First-principles data

[ωB97M-V//ωB97X-D3(BJ)] insertion reaction RhCl3 + SiHCl → Rh(SiHCl2)Cl2 in the gas phase (remark: this method missed its lab check on activation energies; a ground state's spin is unsure): transition-state enthalpy at 298 K (relative to the separated reactants, singlet path, step 2 of 2) = -372.1 kJ/mol
[HISS] beta-Ga2O3, complex formed by a N dopant on an O site and a vacancy on the Ga sublattice, mean bond lengths 1.84 Å to the 4 O neighbours of the Ga site and 1.87 Å to the 3 Ga neighbours of the O site, net magnetization 1 μB at charge +1 and 2 μB at charge 0, metastable configuration of charge +1 (remark: it has rearranged away from the named sites; the same atoms are lower as another defect; one charge is never the lowest (negative U); from an extrapolated curve; such values missed their lab check): relaxation energy (charge 0, from the geometry of charge +1) = 4.97 eV
[ωB97M-V//ωB97X-D3(BJ)] gas-phase ligand-exchange reaction ScBr3 + SiF4 → ScBr2F + SiBrF3: Eckart tunneling factor at the highest transition state (100 °C) = 1, Eckart tunneling factor at the highest transition state (200 °C) = 1, Eckart tunneling factor at the highest transition state (300 °C) = 1, Eckart tunneling factor at the highest transition state (400 °C) = 1
[HISS] interstitial H near the interface of amorphous La2O3 on amorphous SiO2, 2.8 Å into the amorphous La2O3 from interface 1, bonded to 1 La + 1 O at charge +1, bonded to 4 La at charge -1 (remark: one site in one model; shallow levels aren't counted; its depth differs with its charge): stable charge with the Fermi level at the VBM of amorphous La2O3 = 1 e, stable charge with the Fermi level at the CBM of amorphous La2O3 = -1 e
[HSE] interstitial O near the interface of orthorhombic Hf0.5Zr0.5O2(100) on amorphous Al2O3, 4.7 Å into the orthorhombic Hf0.5Zr0.5O2 from interface 2, bonded to 1 Hf + 2 Zr at charge 0, bonded to 2 Hf + 2 Zr at charge -2 (remark: one site in one model; a metastable level; the defect moves or rebonds away from this site; its depth differs with its charge; this method missed its lab check): transition level above valence band of orthorhombic Hf0.5Zr0.5O2 (0/-1) = 2.84 eV, transition level below conduction band of orthorhombic Hf0.5Zr0.5O2 (0/-1) = 2.73 eV, transition level above valence band of amorphous Al2O3 (0/-1) = 2.63 eV, transition level below conduction band of amorphous Al2O3 (0/-1) = 2.81 eV, transition level above valence band of orthorhombic Hf0.5Zr0.5O2 (-1/-2) = 1.78 eV, transition level below conduction band of orthorhombic Hf0.5Zr0.5O2 (-1/-2) = 3.78 eV
[r²SCAN] amorphous multicomponent oxide with In, Ga and Zn cations in a mole ratio of 2:3:1, Ga atom (bonded to 4 O; 2.33 Å from the defect) at an O vacancy holding two H (charge +2; as one H on metal and a hydroxyl; the missing O was bonded to 1 In and 2 Ga; nearest metals Ga at 1.9 Å, In at 1.9 Å, Ga at 3.1 Å, Ga at 3.2 Å and Ga at 3.6 Å) (remark: not checked against measurements; a learned potential made the glass; includes a lasting rearrangement of the glass; without the cell's charged background, about 0.2 eV higher per unit of positive charge; with the core hole its sign may differ): initial-state Ga 1s binding-energy shift (relative to its element's mean in the defect-free film) = -0.31 eV, initial-state Ga 1s binding-energy shift (relative to the same atom without the defect) = 0.08 eV
[optB86b-vdW on r2SCAN geometries] W2C in P-31m, In dopant on a C site, energetically preferred site among the inequivalent ones (remark: not checked against measurements): solution energy (against bulk In and diamond) = 7.34 eV
[HSE] hafnon (HfSiO4), complex formed by an Al dopant on a Si site and antisite Si on the Hf sublattice, charge 0, spin 1/2, about C1 symmetry, nucleus: O with 1 Si at 1.78 Å and 1 Al at 1.87 Å, with the most spin (remark: a lower, rearranged state exists): isotropic ¹⁷O hyperfine coupling a = -85.9 MHz, axial ¹⁷O hyperfine coupling b (A∥ = a + 2b) = -84.6 MHz, quadrupole coupling eQVzz/h of ¹⁷O = 9.88 MHz, field-gradient asymmetry η = 0.50, net spin on the atom (in its Voronoi cell) = 0.524 electrons, net s spin on the atom (in its PAW sphere) = 0.014 electrons